Calculated properties

* RbTlCuBr6 (P1): r2SCAN+rVV10 calculated band gap E_g 0.86 eV
* Na2AgCaBr5 (Cmc21): DFT-HSE06 calculated band gap E_g 4.10 eV
* MnW2Se2S4 (Pc): DFT-HSE06 calculated band gap E_g 0.46 eV
* Tl9YSe6 (I4/m): r2SCAN+rVV10 calculated band gap E_g 0.72 eV
* Mn3TeO8 (P1): DFT-HSE06 calculated band gap E_g 2.23 eV
* SrTaAsO6 (P312): DFT-HSE06 calculated band gap E_g 4.38 eV
* Rb2NdYSe4 (P2/m): DFT-HSE06 (remark: 4f levels left out) calculated band gap E_g 2.68 eV
* NaNi2IO6 (R3): DFT-HSE06 calculated band gap E_g 3.43 eV
* Sr2CuAu4Sn3 (P-4m2): DFT-r2SCAN calculated band gap E_g 0.00 eV
* CaGaP (Pnma): DFT-HSE06 calculated band gap E_g 0.00 eV
* KZnNpO5 (C2/c): DFT-r2SCAN calculated band gap E_g 1.14 eV
* Cr2O2(PO4)(P2O7) (P21/c): DFT-HSE06 calculated band gap E_g 0.00 eV
* Ba3FeUS6 (R-3c): DFT-HSE06 calculated band gap E_g 2.28 eV
* LaCoTeO6 (P312): GW (G0W0 from r2SCAN) calculated band gap E_g 3.50 eV
* Ni3CuC (Pm-3m): DFT-r2SCAN calculated band gap E_g 0.00 eV
* KCuMnCl5 (C2/c): DFT-HSE06 calculated band gap E_g 1.13 eV
* Cs3Mn2Cl2F5 (I4/mmm): DFT-HSE06 calculated band gap E_g 5.81 eV
* ZrTaB3 (Cmcm): DFT-r2SCAN calculated band gap E_g 0.00 eV
* C14H8CuN4S2 (C2/c): DFT-HSE06 calculated band gap E_g 2.96 eV
* BiMn2SnO6 (P1): DFT-HSE06 calculated band gap E_g 2.64 eV
* SrCuMn2Se4 (Cmcm): DFT-HSE06 calculated band gap E_g 0.00 eV
* Rb2MgHF3 (Immm): DFT-HSE06 calculated band gap E_g 6.04 eV
* Na4FeSbO6 (C2): r2SCAN+U calculated band gap E_g 2.71 eV
* Co5PdSe12 (C2/m): r2SCAN+rVV10 calculated band gap E_g 0.00 eV
* BaWF5 (C2/c): DFT-HSE06 calculated band gap E_g 3.06 eV
* Hf3Rh2Al3 (P-62m): DFT-r2SCAN calculated band gap E_g 0.00 eV
* CsInP2O7 (P21/c): DFT-HSE06 calculated band gap E_g 5.99 eV
* K2Au2ThTe4 (C2/m): DFT-HSE06 calculated band gap E_g 0.88 eV
* Cs3TbTm2Te6 (C2/m): DFT-HSE06 (remark: 4f levels left out) calculated band gap E_g 1.90 eV
* NiInZrTe3 (P21/m): DFT-HSE06 calculated band gap E_g 0.00 eV
* Ag2Cu2NpS4 (C2/m): DFT-r2SCAN calculated band gap E_g 0.50 eV
* LaSc2P3 (P-3m1): DFT-HSE06 calculated band gap E_g 0.00 eV